hydroxylated monoclinic HfO2(-111), with 2.3 terminal OH and 2.3 bridging OH per nm², band of the C-C stretch of CH3 bonded to C (one mode per cell) at the reacting site after the step O-H* + ZnEt2 → O-ZnEt* + C2H6, 1.3 nm² cell by rev-vdW-DF2 (remark: such values missed their lab check in r2SCAN+rVV10; the product may have lower forms) → harm. freq. 979 1/cm
GaN, $\mathrm{N_{i}}$–$\mathrm{P_{N}}$ center, charge 0, spin 1/2, about Cs symmetry, nucleus: Ga with 4 N at 1.93 to 1.96 Å, 5.07 Å from the atom with the most spin, mean of 2 alike by PBEsol on HSE06 geometries → ⁶⁹Ga nuclear quadrupole coupling eQV_zz/h -5.37 MHz, Voronoi spin population of the atom 0.005 electrons
amorphous In-Ga-Zn-O (In:Ga:Zn = 3:1:1), Zn atom (neighbours O at 1.88, 1.91 and 1.93 Å; nearest metal In at 3.02 Å), quenched, defect-free, sample ID 6 by r2SCAN (remark: not checked against measurements; a learned potential made the glass) → ΔE$_B$(Zn 1s, initial state) with respect to the pristine-film Zn average 0.96 eV
bridged organosilica glass (SiCOH) with 25% CH$_2$ and 75% O bridges (simulated as Si$_{32}$C$_{16}$O$_{48}$H$_{32}$), reaction Si-O + H2S → Si-SH + H-O of one molecule with one Si-O bond, attack on Si bonded to 3 O and 1 C, cleaving one typical 1.62 Å bond to O that bridges 2 Si at 133° by rev-vdW-DF2 on r2SCAN+rVV10 geometries (remark: barely checked against measurements; the glass is a bond-switching model; probably about 0.2 eV too low, to judge by coupled cluster on molecules; the attacked bond doesn't fully break) → saddle-point energy (isolated molecule + pristine glass taken as zero) 2.12 eV, E$_a$ (from the molecule's lowest state next to the bond) 2.70 eV
reaction Al(C2H5)(Cp)* → Al(C2H5)* + (Cp)* on Al-terminated NiAl(100) by harmonic transition-state theory on RPBE//rev-vdW-DF2 (remark: an adsorbate's ring lies on the surface, and has nearly left its metal) → decadic logarithm of the forward rate coefficient in s⁻¹ at 200 °C 10.0, decadic logarithm of the forward rate coefficient in s⁻¹ at 300 °C 10.6, decadic logarithm of the forward rate coefficient in s⁻¹ at 400 °C 11.0
amorphous Ga-Zn oxide (Ga:Zn = 1:1), O atom (bonded to 2 Ga and 1 Zn; to 2 Ga and 2 Zn without the defect; 3.43 Å from the defect) at an O vacancy (charge +2; the missing O was bonded to 2 Ga and 1 Zn; nearest metals Zn at 2.1 Å, Ga at 2.1 Å, Ga at 2.5 Å, Ga at 3.1 Å and Ga at 3.7 Å) by HSE06 on r2SCAN geometries (remark: such values missed their lab check; a learned potential made the glass; includes a lasting rearrangement of the glass; the sign means little, as η is near 1) → ¹⁷O C_Q 4.13 MHz
the reaction SiHCl3* → SiHCl2* + Cl* on Ni-terminated δ-Ni2Si(100) (axes b < a < c) precovered with 22.9 Ni per nm², 1.05 nm² cell by RPBE//rev-vdW-DF2 (remark: the saddle is mainly another motion than the bond's breaking) → reverse activation energy relative to the separately adsorbed products 2.33 eV, transition-state energy relative to the gas-phase reactant 0.40 eV
alpha-quartz SiO$_2$ (P3$_2$21), $\mathrm{V_{O}}$–$\mathrm{Mg_{Si}}$ center, spin-polarized, total moment 0 μB at charge state +2 and 1 μB at charge state +1, not the lowest-energy structure but a metastable one at charge state +1 by HSE06 (remark: it has rearranged away from the named sites; a lower electronic state was found; an unsure charge correction; the carrier changes its orbital on the way; one vibration describes it poorly; such barriers missed their lab check, and real ones can be far lower) → nonradiative electron capture barrier in the Marcus approximation, charge state +2 before capture 0.27 eV, classical hole-capture energy barrier from the crossing of the configuration-coordinate curves, initial charge +1 0.57 eV, Marcus activation energy for hole capture by the defect in charge state +1 0.29 eV
H2O adsorbed on Ir(100) by detailed balance with unit sticking on r2SCAN+rVV10//rev-vdW-DF2 (remark: the same calculation in rev-vdW-DF2 missed its lab check on binding energies) → log10 k$_{des}$(200 °C) in s⁻¹ 7.8, log10 k$_{des}$(300 °C) in s⁻¹ 9.0, log10 k$_{des}$(400 °C) in s⁻¹ 9.7
tetragonal Ti$_2$CN (I4$_1$/amd), vacancy-mediated Pd diffusion, ordered-alloy cell, substitutional defect at Ti as a complex with a Ti monovacancy by optB86b-vdW on r2SCAN geometries (remark: the same calculation in r2SCAN missed its lab check; diffusion in real samples may be far faster) → equilibrium-vacancy diffusion activation energy with μ_Ti set to bulk Ti 9.29 eV
hydroxylated α-Al2O3(1-102), with 4.1 terminal OH and 4.1 bridging OH per nm², after replacing 5.8 OH per nm² by Cl, removal of one surface atom as AlCl3(g), in-plane supercell area: 1.22 nm2 by rev-vdW-DF2//r2SCAN+rVV10 (remark: not checked against measurements; a rebuilt layer, which a real surface needn't reach; an upper bound; the starting surface has a lower form) → lowest removal energy found among the sites, with any ligands supplied by the surface 3.71 eV
CH$_2$CNH* → CH$_2$CN* + H* on the Ni/Si-terminated NiSi(010) surface (lattice parameters b < a < c) by RPBE//rev-vdW-DF2 (remark: not checked against measurements) → reaction energy with each species adsorbed separately 0.43 eV
intermediate of the gas-phase ligand exchange Cu(P(CH3)3)Cp + Al(CH3)3 → Cu(P(CH3)3)(CH3) + Al(CH3)2Cp, in the singlet state, with the new bonds and those yet to be cleaved by ωB97X-D3(BJ) → Al-C internuclear distance for the bond formed in going from reactants to products 2.17 Å, Mayer bond index of the Al-C bond that the reaction creates 0.72
[Bi(NH$_2$OH)$_2$(H$_2$O)$_6$]³⁺ in aqueous solution, dodecahedral, singlet, ligand bound by 2 O on N, protonated at amine N ×2; ligand, in any protonation state: hydroxylamine by ωB97M-V/SMD//B3LYP-D4 with 12 explicit outer waters → combined IAO charge of all outer-sphere H2O molecules 0.69 e
β-Ga2O3 (C2/m), Al on Ga's site next to Be on Ga's site, charge -1, on the Ga site with 6 O at 1.94 to 2.07 Å and the Ga site with 4 O at 1.84 to 1.87 Å by r2SCAN → Bader charge of one Ga atom 2.7 Å from the defect center 1.99 e, mean Bader charge on 2 O atoms at 2.8 Å from the defect centre -1.40 e, Bader charge of one O atom 2.9 Å from the defect center -1.40 e, Bader charge of one O atom 3.0 Å from the defect center -1.41 e, Bader charge of one O atom 3.5 Å from the defect center -1.39 e, Bader charge of one Ga atom 4.0 Å from the defect center 1.90 e
bare Ta(110) substrate, ordered monolayer of the alkyne C14H26 (R-C≡CH → RCC* + ½ H2, R = dodecyl), coverage 4.35 molecules nm⁻², 1 per surface cell by BEEF-vdW on rev-vdW-DF2 geometries (remark: this kind of calculation missed its lab check; such changes were mostly too negative) → change in work function after coating (Δφ) -0.85 eV
hafnon (HfSiO$_4$), $\mathrm{Mn_{Hf}}$ center, charge -1, spin 2, about C2v symmetry, nucleus: Hf with 8 O at 2.01 to 2.28 Å, 3.64 Å from the atom with the most spin, mean of 2 alike by PBEsol on HSE06 geometries → Voronoi spin population of the atom 0.004 electrons
initially clean Pd(111) after adsorption of 5.1 F atoms per nm², reaction 1/2 F2(g) → F(surface), in-plane supercell area: 0.79 nm2 by RPBE//r2SCAN+rVV10 (remark: r2SCAN+rVV10 missed its lab check; its electronic state is in doubt; r2SCAN+rVV10's magnetism here may be an artefact) → integral reaction energy at this coverage, averaged from zero coverage -1.74 eV, coverage-averaged reaction energy, 3.8 nm⁻² → this coverage -1.61 eV
gas-phase dissociative ionization e⁻ + Pt(OH)(Me-amd) → Pt(Me-amd)⁺ + OH + 2 e⁻, Me-amd: N,N'-dimethylacetamidinato by r2SCAN-D4//ωB97X-D3(BJ) (remark: not checked against measurements) → 0 K thermochemical limit for the reaction 10.46 eV
interstitial F in amorphous InGaZnO4 of low density (5.24 g/cm³), mean over sites by HSE06 (relaxed in HSE06) + transition-state theory with r2SCAN prefactors (remark: a learned potential made the glass; not checked against measurements; a lower hop is often missed; one hop doesn't show how mobile it is) → log10 of the lowest-barrier hop rate per second, charge -1, F moving to another site, at 100 °C 0.4, log10 of the lowest-barrier hop rate per second, charge -1, F moving to another site, at 250 °C 3.9, log10 of the lowest-barrier hop rate per second, charge -1, F moving to another site, at 400 °C 5.8
inward hopping of O at the Si termination of TaSi$_2$(10-12), 9.8 O/nm² adlayer (10/cell), weakest-bound atom, subsurface ≤ 2.15 Å deep → 2.15–4.3 Å deep, most stable site of each range, rest on the surface by BEEF-vdW + harmonic transition-state theory on rescaled rev-vdW-DF2 geometries and vibrations (remark: not checked against measurements; the saddle leads to a state with a displaced host atom) → lg(k/s⁻¹) at 200 °C -29.3, lg(k/s⁻¹) at 300 °C -22.0, lg(k/s⁻¹) at 400 °C -16.8
Zr adatom at a close-packed Nb(110) step by PBEsol (remark: the same calculation in r2SCAN+rVV10 missed its lab check on metal adatoms) → E$_{ads}$ at the step foot (vs. free atom, negative = bound) -7.092 eV
polar Pca2₁ phase of ZrO$_2$ doped with C on 3.12% of anion sites and compensated by vacancies on 3.12% of O sites, supercell of Zr$_{32}$C$_2$O$_{60}$, σ$_{ij}$ = 0 for all components by PBEsol → mean static dielectric constant at fixed strain 28.2, ε$_a$ at fixed strain (static, long axis) 23.6, clamped static relative permittivity along b 29.7, static dielectric constant along the polar c axis at fixed strain 31.2
Al2O3 on As-terminated GaAs(001), As atom (bonded to 1 Al at 2.33 Å and 2 Ga at 2.38 to 2.41 Å; 3.8 Å from the defect's centre; 1.1 Å into the GaAs from the interface) at an As dangling bond (backed by two Ga) (charge -1; 0.5 Å into the GaAs from the interface) in a stack by r2SCAN ΔSCF on HSE06 geometries (remark: atoms' shifts narrowly missed their lab check; one small model of the interface) → shift in the arsenic 3d core-electron binding energy from its mean inside the pristine GaAs -1.01 eV